First-principles data

| crystal | space group | method | remark | ω_max(Γ) [cm^-1] |
|---|---|---|---|---|
| rhombohedral LaOF | R-3m | DFT-r2SCAN | without LO-TO splitting | 451 |
| orthorhombic Er₂O₄SSi | Cmce, No. 64 | DFT-r2SCAN | without LO-TO splitting | 992 |